GGA-PBEsol predicts that Cd₆YLa in P4/mmm, tetragonal (SL with (m, n) = (1, 1)) has a bulk modulus B of 65 GPa. PET-OMat-S (machine-learned potential) gives ZnSiSbAs in Pc, monoclinic (SL with (m, n) = (2, 2)) a bulk modulus B of 56 GPa.